Simulation summary

DSH+SOC predicts that C4H4Cl2HgN2O [P21/c] (at 3 GPa) has a theoretical Eg (direct) of 5.597 eV.

GGA-PBEsol gives monoclinic Sr2ZnN2O8 [C2/m, No. 12] a theoretical Eg (direct) of 3.663 eV.

HLE17 gives fcc argon [Fm-3m, No. 225] a theoretical Eg (direct) of 10.55 eV. In the lab, it shows a band gap of 14.17 eV (solid, exciton absorption spectrum).

r2SCANh predicts that monoclinic Si6H18F2N2Pd [C2/m, No. 12] has a theoretical Eg (direct) of 3.636 eV.

HSE predicts that orthorhombic ordered AlP0.875As0.125 [Fmm2, No. 42] has a theoretical Eg (direct) of 2.243 eV.

AM05 predicts that orthorhombic Pb3ZnSe2Te2 [Pmm2, No. 25] has a theoretical Eg (direct) of 0.521 eV.

GGA-PBEsol gives tetragonal strontium calcium antimonide (SrCaSb) [I4/mmm, No. 139] (remark: doubtful: the gap is so narrow that the bands may be crossed or inverted) a theoretical Eg (direct) of 0.188 eV.

r²SCAN predicts that monoclinic gallium fluoride (Ga2F3) [C2/m, No. 12] (under an applied pressure of 4 GPa) has a theoretical Eg (direct) of 2.975 eV.

HSE predicts that orthorhombic Ag2CdGeS2Se2 [Fmm2, No. 42] has a theoretical Eg (direct) of 1.184 eV.

GLLB-SC gives cubic yttrium carbide (Y4C3) [I-43d, No. 220] a theoretical Eg (direct) of 1.468 eV.

HSE gives SnY4S7 [P-3m1] (on the lattice of SnBi4S7) a theoretical Eg (direct) of 2.162 eV.

vdW-DF3-opt2 gives B3 beryllium sulfide ((001) biaxial strain, ε = -2%) a theoretical Eg (direct) of 5.518 eV.